Calculated properties

crystal, space group, case, theory, remark, ΔHf [eV/atom]
TiNbCo3Al3, R-3m, -, LDA, doubtful: it includes the strain energy of another functional's geometry, -0.29
CdCaH2F2, Cmmm, -, PBE+D3(BJ), -, -1.61
In4GaAl2P7, R3m, -, GGA-PBE, -, -0.34
In3GaPSb3, Pmm2, -, revPBE+D3(BJ), doubtful: it includes the strain energy of another functional's geometry, 0.00
MnNi2O3, Immm, -, PBE+U, -, -1.48
TiSi3O8, R-3m, R3m order with 12% unlike pairs, SevenNet-0+D3(BJ) (machine-learned potential), -, -2.82
CoZrH3, Cmcm, spins ferromagnetic, rev-vdW-DF2, -, -0.43
HgPbSSe, R3m, -, PET-MAD-S 1.6 (machine-learned potential), -, -0.38
VPtSi, P-62m, -, PW91, not the ground state; doubtful: it includes the strain energy of another functional's geometry, -0.58
Zr3Nb2O10, C2/m, -, MACE-MPA-0 (machine-learned potential), -, -3.04
Hf3Co3Ge2Si, P-6, -, LDA, doubtful: it includes the strain energy of another functional's geometry, -0.78
Nb2FeNiS2, Pm, -, PET-OMat-S (machine-learned potential), doubtful: it relaxed to a cell whose proportions differ from the given one's by over 8%, -0.39